O vacancy with added NH near the interface of amorphous SiO2 on amorphous InGaZnO4, 2.2 Å into the amorphous InGaZnO4 from interface 1 by HISS (remark: one site in one model; a lower structure may be missing; the passivant doesn't stay bonded at the defect; a nearby site is lower; a lower state of another sort isn't counted; includes a wider rearrangement of the stack; an unsure charge correction; not checked against measurements) => binding energy of NH relative to the isolated radical (Fermi energy at the a-InGaZnO4 valence-band maximum, positive if favourable) 10.51 eV